Calculated properties

compound; symmetry; theory; phonon free energy at 50 K [meV per atom]; phonon free energy at 100 K [meV per atom]; phonon free energy at 200 K [meV per atom]; phonon free energy at 298 K [meV per atom]; phonon free energy at 600 K [meV per atom]; phonon free energy at 1000 K [meV per atom]
Ba4Mg(CN2)4F2; #14; r²SCAN; 86; 84; 71; 51; -46; -227
MnIn2AlS6; #15; r²SCAN; 39; 36; 20; -6; -128; -348
Nb2O5; #11; r²SCAN+rVV10; 72; 71; 62; 46; -37; -202
NiNb2O6; #150; r²SCAN+U; 70; 69; 61; 47; -33; -194
Ba5P2O2; #46; r²SCAN+rVV10; 26; 19; -6; -43; -199; -464
HfSeS; #156; r²SCAN+rVV10; 32; 28; 9; -21; -156; -393
spinel Y2MgTe4; -; r²SCAN+rVV10; 22; 15; -12; -50; -212; -486
6H-Ba3ZnSb2O9; -; r²SCAN; 55; 52; 39; 17; -88; -284
Na6WP4; P63mc; r²SCAN; 34; 31; 13; -15; -143; -373
MnFeSi2O6; #15; r²SCAN+U; 85; 84; 76; 62; -14; -167
AlGeO3; #162; r²SCAN; 85; 84; 79; 68; 3; -137
westerveldite (FeAs); -; r²SCAN; 37; 35; 21; -3; -119; -332
Ba2CuTeO6; #139; r²SCAN; 54; 52; 40; 19; -84; -277
Zn4B6O12Te; #217; r²SCAN; 103; 102; 96; 85; 23; -110
BaPtSi; #198; r²SCAN; 29; 23; 0.0; -34; -181; -435
Ag4TeSe5; #87; r²SCAN; 17; 9; -22; -64; -239; -531